Calculated properties

We ran GGA-PBE on the (11-20) surface of Cd3S2Se (P3m1) (8.5 Å film) and found that its electron affinity is 4.4 eV.